Computed values

Calculations on rhodium in an interstitial position (Rh$_{i}$) in elemental tantalum (Ta) (P4$_{2}$/mnm, #136) with r²SCAN (remark: not checked against measurements) yield a solution energy of Rh relative to bulk Rh of 1.70 eV.
Calculations on Br trapped at a vacancy of Ti in TiSi (Pnma) (Br next to 4 Si and 4 Ti, host Si displaced off the lattice sites, including the vacancy's formation, Br taken from Br2 gas, removed Ti referred to the pure element) with r2SCAN+rVV10 on rescaled r2SCAN geometries (remark: not checked against measurements) yield a solution energy without ZPE correction of 5.11 eV and a solution energy E$_{sol}$ with r²SCAN ZPE of 5.13 eV.
Calculations on a titanium-on-tantalum substitution (Ti$_{Ta}$) in Ta$_{4}$N$_{5}$ (I4/m, #87) with RPBE on r2SCAN geometries (remark: not checked against measurements) yield a solution energy of Ti relative to bulk Ti and bulk Ta of -1.32 eV.
With r²SCAN, we obtain for a cobalt-on-silicon substitution (Co$_{Si}$) in iridium monosilicide (IrSi) (Pnma, #62) (remark: not checked against measurements) a solution energy of Co relative to bulk Co and bulk Si of 2.77 eV.
Calculations on the V_B–C complex in tantalum diboride (TaB$_{2}$) (P6/mmm, #191) (C coordinated by 3 B, vacancy formation energy included, referenced to diamond and elemental B) with r2SCAN+rVV10 on rescaled r2SCAN geometries (remark: not checked against measurements; the real crystal is probably full of vacancies, unlike this ideal one) yield a solution energy without ZPE correction of 2.81 eV.
With PBEsol on rescaled r2SCAN geometries, we obtain for oxygen in an interstitial position (O$_{i}$) in vanadium disilicide (VSi$_{2}$) (P6$_{2}$22, #180) (preferred site, O chemical potential from O$_{2}$(g)) (remark: not checked against measurements) a solution energy without ZPE correction of 0.11 eV and a solution energy E$_{sol}$ with r²SCAN ZPE of 0.17 eV.
Calculations on one triplet O2 molecule in amorphous HfAl2O5 (at one cell's lowest site, centred 2.19 Å from the nearest atom of the undisturbed glass, closest contact O to O 2.51 Å) with r2SCAN+rVV10 (remark: not checked against measurements; a learned potential made the glass; the search can miss sites where the gas takes an electron or reacts) yield an incorporation energy E$_{inc}$ (free-gas reference, negative means bound) of 0.54 eV and a zero-point energy correction to the solution energy of 0.06 eV.
With r²SCAN, we obtain for an Be atom dissolved interstitially in amorphous Ta$_{4}$N (geometry-optimized from the largest cavities, site average) (remark: not checked against measurements; a learned potential made the glass) an E$_{sol}$ (ref. bulk Be) of -0.76 eV.
Calculations on one H2 molecule in amorphous ZrSiO$_{4}$ network (energetically preferred site in one glass model, centered 2.55 Å from the nearest atom of the unperturbed network, closest approach H–O at 2.43 Å) with rev-vdW-DF2 on r2SCAN+rVV10 geometries (remark: not checked against measurements; a learned potential made the glass) yield an incorporation energy E$_{inc}$ (free-gas reference, negative means bound) of -0.04 eV.
Calculations on a gallium-on-platinum substitution (Ga$_{Pt}$) in platinum dialuminide (PtAl$_{2}$) (Fm-3m, #225) with r²SCAN (remark: not checked against measurements) yield a solution energy of Ga relative to bulk Ga and bulk Pt of 2.29 eV.
With r²SCAN, we obtain for a beryllium-on-molybdenum substitution (Be$_{Mo}$) in molybdenum monocarbide (MoC) (P-6m2, #187) (remark: not checked against measurements) a solution energy of Be relative to bulk Be and bulk Mo of 4.21 eV.
With DD-PBE0 on r2SCAN geometries, we obtain for Sc dissolved interstitially in low-k organosilicate glass (SiCOH) with two CH3 groups for every three Si (q = +2, E$_{F}$ = E$_{g}$/2 above the VBM, average of the lowest-energy sites of all cells) (remark: not checked against measurements; the glass is a bond-switching model) a solution energy relative to a free Sc atom of -4.01 eV.
Calculations on one triplet O2 molecule in amorphous Al$_{3}$O$_{3}$N network (energetically preferred site in one glass model, centered 2.15 Å from the nearest atom of the unperturbed network, closest approach O–Al at 1.95 Å) with rev-vdW-DF2 on r2SCAN+rVV10 geometries (remark: not checked against measurements; a learned potential made the glass; bonds of the glass change; the search can miss sites where the gas takes an electron or reacts; the gas is partly an ion, which semilocal DFT favours; some of the gas's spin passes to the glass) yield an incorporation energy E$_{inc}$ (free-gas reference, negative means bound) of 1.22 eV.
With RPBE on r2SCAN geometries, we obtain for Sc on Al's site in CuAl2 (I4/mcm) (rich limits set by the pure elements or spontaneous vacancies, ignoring other compounds) (remark: not checked against measurements) a dissolution energy of Sc from bulk Sc (Cu-rich) of -0.94 eV and a dissolution energy of Sc from bulk Sc (Al-rich) of -0.71 eV.
With PBEsol on rescaled r2SCAN geometries, we obtain for the V_N–O complex in Ti$_{2}$CN (I4$_{1}$/amd, #141) (relative to the defect-free crystal, O adjacent to 6 Ti, H$_{2}$O as O source and H$_{2}$ as by-product, pure N as reservoir for the removed N) (remark: not checked against measurements) a solution energy without ZPE correction of 0.81 eV and a solution energy E$_{sol}$ with r²SCAN ZPE of 0.58 eV.
Calculations on an Mg atom dissolved interstitially in amorphous Si$_{4}$O$_{5}$N$_{2}$ (in the 0 charge state, mean over the most stable site of each cell) with DD-PBE0 on r2SCAN geometries (remark: not checked against measurements; a learned potential made the glass; this method may prefer other sites) yield a solution energy relative to a free Mg atom of -1.85 eV.